Q: What does r²SCAN give for the (100) surface of CaPbCu6Al8O24 (space group Pm-3)?
A: The E_vac − E_F is 5.70 eV.

Q: What does r²SCAN give for the (201) surface of BaCaScGaSnO3 (space group P4/nmm)?
A: The E_vac − E_F is 2.41 eV.

Q: What does r2SCAN+rVV10 give for a (0001)-oriented hexagonal Al2Cr2Te5 surface (space group No. 194)?
A: The E_vac − E_F is 3.50 eV.

Task: estimate the r²SCAN result for the (001) surface of TmV17B36 (space group Cmmm).
Answer: E_vac − E_F 3.15 eV

Q: What does r²SCAN give for a (01-12)-oriented rhombohedral Ti5Ge4N3 surface (space group No. 166)?
A: The E_vac − E_F is 3.64 eV.

Q: What does r²SCAN give for the (02-21) surface of Ta4MnAl7 (space group R-3m)?
A: The E_vac − E_F is 4.13 eV.

Q: What does r²SCAN give for a (130)-oriented tetragonal Sc4MgCu4Zn surface (space group No. 83)?
A: The E_vac − E_F is 3.68 eV.

Q: What does r²SCAN give for a (102)-oriented orthorhombic Ta2WC3 surface (space group No. 62)?
A: The E_vac − E_F is 4.32 eV.

Task: estimate the r²SCAN result for a (100)-oriented cubic NiIrP6 surface (space group No. 201).
Answer: E_vac − E_F 5.34 eV

Q: What does r2SCAN+rVV10 give for a (001)-oriented orthorhombic TaFeP surface (space group No. 62) (nonmagnetic calculation)?
A: The E_vac − E_F is 4.33 eV.

Q: What does r²SCAN give for a (210)-oriented orthorhombic LuNi surface (space group No. 62) (nonmagnetic calculation)?
A: The E_vac − E_F is 3.59 eV.

Q: What does r²SCAN give for a (001)-oriented orthorhombic BaSrGe2 surface (space group No. 59)?
A: The E_vac − E_F is 1.76 eV.

Q: What does r²SCAN give for the (001) surface of Ta3Ir12Ge2 (space group P21/m)?
A: The E_vac − E_F is 4.91 eV.

Q: What does r²SCAN give for the (10-12) surface of ZrZnIn (space group P63/mmc)?
A: The E_vac − E_F is 4.10 eV.

Task: estimate the r2SCAN+rVV10 result for a (0001)-oriented trigonal BeZrTe surface (space group No. 164).
Answer: E_vac − E_F 5.20 eV

Q: What does r²SCAN give for a (100)-oriented orthorhombic HfFeSi2 surface (space group No. 55)?
A: The E_vac − E_F is 3.93 eV.

Q: What does r2SCAN+rVV10 give for a (105)-oriented tetragonal OsIr2 surface (space group No. 139)?
A: The E_vac − E_F is 5.26 eV.

Q: What does r²SCAN give for a (11-20)-oriented rhombohedral Y2RuIr3 surface (space group No. 166)?
A: The E_vac − E_F is 4.08 eV.

Q: What does r²SCAN give for the (111) surface of Ni5Ge3 (space group C2/c) (no spin)?
A: The E_vac − E_F is 4.79 eV.

Task: estimate the r2SCAN+rVV10 result for a (001)-oriented monoclinic PdRuSbTe3 surface (space group No. 4).
Answer: E_vac − E_F 4.70 eV

Q: What does r²SCAN give for a (10-16)-oriented trigonal Fe7Co2 surface (space group No. 164)?
A: The E_vac − E_F is 4.15 eV.

Q: What does r²SCAN give for the (110) surface of Mn2Co2Al (space group I4/mmm)?
A: The E_vac − E_F is 4.70 eV.

Q: What does GGA-PBEsol give for the (201) surface of KHf2S4 (space group P21/m)?
A: The E_vac − E_F is 3.67 eV.

Task: estimate the r²SCAN result for a (110)-oriented tetragonal MnGaAl2 surface (space group No. 139).
Answer: E_vac − E_F 4.10 eV

Q: What does r²SCAN give for the (0001) surface of Ti4Au2C2N (space group P-3m1)?
A: The E_vac − E_F is 3.88 eV.

Task: estimate the r²SCAN result for a (331)-oriented cubic HfTaRu2 surface (space group No. 225).
Answer: E_vac − E_F 3.89 eV

Q: What does r²SCAN give for a (101)-oriented tetragonal VCr2 surface (space group No. 139)?
A: The E_vac − E_F is 3.77 eV.

Q: What does r²SCAN give for the (11-2) surface of Ta2NbW5Os (space group C2/m)?
A: The E_vac − E_F is 4.74 eV.

Task: estimate the r²SCAN result for the (10-12) surface of RePt2 (space group P63/mmc).
Answer: E_vac − E_F 4.75 eV

Task: estimate the r²SCAN result for the (0001) surface of Hf6Pb3C4 (space group P63/mmc).
Answer: E_vac − E_F 4.82 eV

Task: estimate the r²SCAN result for the (201) surface of Ti3NbC4 (space group Cmmm).
Answer: E_vac − E_F 4.02 eV

When ZrB (Fm-3m) is measured, the work function is 4.5 eV.
Q: What does r2SCAN+rVV10 give for the (0001) face of rhombohedral ZrB (zirconium monoboride) (space group No. 166)?
A: The E_vac − E_F is 4.79 eV.